Simulation summary

With r2SCAN+D4, we obtain for Mg2ZnO3 in P-3m1 (+2.4% biaxial strain in the (0001) plane, other dimensions held) a ΔE vs. the undeformed cell of 14.10 meV/atom and an average in-plane stress (tensile positive) of 9.559 GPa. Calculations on WNi in P4/mmm (+1.6% biaxial strain in the (001) plane, other dimensions held) with CHGNet 0.3.0 (machine-learned potential) yield a ΔE vs. the undeformed cell of 10.52 meV/atom and an average in-plane stress (tensile positive) of 7.642 GPa. Calculations on table salt (NaCl) (-3% uniaxial strain along [111]) with PBE+D3 yield a ΔE vs. the undeformed cell of 2.030 meV/atom and a σ (uniaxial, tension positive) of -0.891 GPa. With PBEsol, we obtain for orthorhombic zinc monoantimonide in Pbca (+2% uniaxial strain along [100]) a ΔE vs. the undeformed cell of 2.213 meV/atom and a σ (uniaxial, tension positive) of 1.465 GPa. With rigid-ion Morse (force field), we obtain for MgZn7O8 in Pm (-0.5% uniaxial strain along [001]) a ΔE vs. the undeformed cell of 0.093 meV/atom and a σ (uniaxial, tension positive) of -0.512 GPa. With SevenNet-l3i5 (machine-learned potential), we obtain for CaPbNb2O6 in Amm2 (-1.5% uniaxial strain along [100]) a ΔE vs. the undeformed cell of 2.417 meV/atom and a σ (uniaxial, tension positive) of -3.825 GPa. Calculations on 1T-hafnium(IV) selenide in P-3m1 (-1.5% biaxial strain in the (0001) plane) with r2SCAN+rVV10 yield a ΔE vs. the undeformed cell of 5.643 meV/atom and an average in-plane stress (tensile positive) of -2.377 GPa. Calculations on brookite (titania) (-1.5% biaxial strain in the (100) plane) with PBE yield a ΔE vs. the undeformed cell of 4.317 meV/atom and an average in-plane stress (tensile positive) of -4.303 GPa.